{"compound": "the aqueous cleavage of the Si-Cl bond of SiCl2(OH)-Cl by OH⁻", "system": "3 further explicit waters, etchant at 1 mol/L, associative path", "method": "LC-ωPBE-D3(BJ)/SMD//B3LYP-D4", "remark": "this method missed its lab check; the change with temperature is unreliable", "log10 of the Eyring rate per bond in s⁻¹ (80 °C, 1 mol/L of etchant)": 1.6}
{"compound": "B-O bond-breaking step in the etching of borosilicate glass by aqueous F⁻ (cluster model BF2-OSi(OH)3)", "system": "3 extra explicit H2O, [etchant] = 1 M, associative pathway", "method": "ωB97M-V/C-PCM//B3LYP-D4", "remark": "this method missed its lab check; the change with temperature is unreliable; a lower path may exist", "log10 of the Eyring rate per bond in s⁻¹ (80 °C, 1 mol/L of etchant)": -7.3}
{"compound": "wet-etch step in which aqueous HF2⁻ breaks the Ge-Si bond of the SiGe cluster model Ge(OH)2F-SiH3", "system": "3 extra explicit H2O, [etchant] = 1 M, associative pathway", "method": "ωB97M-V/C-PCM//B3LYP-D4", "remark": "this method missed its lab check; the change with temperature is unreliable; B3LYP-D4 and ωB97M-V disagree, so the saddle may be misplaced; ωB97M-V's barriers for Ge and SiGe are far above those from measured etch rates", "log10 of the Eyring rate per bond in s⁻¹ (80 °C, 1 mol/L of etchant)": -10.1}
{"compound": "Ge(GeH3)2(OH)-SiH3 + HO2⁻ reaction in aqueous solution (Ge–Si bond oxidation, SiGe cluster model)", "system": "multistep oxidation in 1 M etchant with 3 extra explicit solvent waters", "method": "PBE0-D3(BJ)/SMD//B3LYP-D4", "remark": "this method missed its lab check; the change with temperature is unreliable; a lower path may exist; ωB97M-V's barriers for Ge and SiGe are far above those from measured etch rates", "log10 of the Eyring rate per bond in s⁻¹ (80 °C, 1 mol/L of etchant)": 7.1}
{"compound": "aqueous-phase scission of the silicon–oxygen bond in Si(OH)3-OSi(OH)F2 (a molecular model for SiO2) by the F⁻ ion", "system": "3 extra explicit H2O, [etchant] = 1 M, associative pathway", "method": "LC-ωPBE-D3(BJ)/SMD//B3LYP-D4", "remark": "this method missed its lab check; the change with temperature is unreliable", "log10 of the Eyring rate per bond in s⁻¹ (80 °C, 1 mol/L of etchant)": 5.1}
{"compound": "reaction of F⁻(aq) with the low-k SiOCH model cluster SiF3-CH3 that breaks the Si–C bond", "system": "3 extra explicit H2O, [etchant] = 1 M, associative pathway", "method": "PBE0-D3(BJ)/SMD//B3LYP-D4", "remark": "this method missed its lab check; the change with temperature is unreliable", "log10 of the Eyring rate per bond in s⁻¹ (80 °C, 1 mol/L of etchant)": -7.4}
{"compound": "SiH2(OH)–OSiH3 + H2O reaction in aqueous solution (Si–O cleavage, cluster model of hydrogen silsesquioxane)", "system": "pure water, 3 explicit water molecules added, via the associative pathway", "method": "DLPNO-CCSD(T)/CBS//B3LYP-D4 plus ωB97M-V/SMD solvation", "remark": "this method missed its lab check; the change with temperature is unreliable", "log10 of the Eyring rate per bond in s⁻¹ (80 °C, in pure water)": -2.6, "log10 of the Eyring rate per bond in s⁻¹ (160 °C, in pure water)": -1.4}
{"compound": "aqueous cleavage of the Si-H bond of Si(NH2)3-H (a cluster model of hydrogen-rich nitride or polysilazane) by OH⁻", "system": "3 extra explicit H2O, [etchant] = 1 M, associative pathway", "method": "LC-ωPBE-D3(BJ)/SMD//B3LYP-D4", "remark": "this method missed its lab check; the change with temperature is unreliable", "log10 of the Eyring rate per bond in s⁻¹ (80 °C, 1 mol/L of etchant)": 1.2}
{"compound": "aqueous Si-Si cleavage reaction between HCl and the Si(SiH3)2(OH)-SiH3 cluster model of silicon", "system": "reactants plus 3 explicit H2O, preformed etchant complex conc. 1 M, direct non-adduct route", "method": "LC-ωPBE-D3(BJ)/SMD//B3LYP-D4", "remark": "this method missed its lab check; the change with temperature is unreliable", "log10 of the Eyring rate per bond in s⁻¹ (80 °C, 1 mol/L of preassociated etchant)": -8.0}
{"compound": "Sn-O bond breaking by H2O, with assistance from NH3, in the water-solvated Sn(OH)3-OSn(OH)3 cluster model of SnO2", "system": "3 more waters included explicitly, 1 mol dm⁻³ etchant, proceeds by hydrolysis", "method": "ωB97M-V/C-PCM//B3LYP-D4", "remark": "this method missed its lab check; the change with temperature is unreliable; the metal has fewer neighbors than in many solids, so may react far more easily than its film; the metal may hold too few waters; ωB97M-V's barriers on metals are below measured ones; forms with a further bridge, which can be much lower, were left out", "log10 of the Eyring rate per bond in s⁻¹ (80 °C, 1 mol/L of etchant)": 7.1}
{"compound": "aqueous cleavage of the Si-O bond of SiF3-OH by OH⁻", "system": "3 extra explicit H2O, [etchant] = 1 M, associative pathway", "method": "ωB97M-V/C-PCM//B3LYP-D4", "remark": "this method missed its lab check; the change with temperature is unreliable", "log10 of the Eyring rate per bond in s⁻¹ (80 °C, 1 mol/L of etchant)": 1.9}
{"compound": "breaking of the Si-Si bond by OH⁻ in aqueous solution (silicon below its native oxide modeled as the cluster Si(OSiH3)3-SiH3)", "system": "3 extra explicit H2O, [etchant] = 1 M, associative pathway", "method": "r²SCAN-D4/SMD//B3LYP-D4", "remark": "this method missed its lab check; the change with temperature is unreliable", "log10 of the Eyring rate per bond in s⁻¹ (80 °C, 1 mol/L of etchant)": 5.6}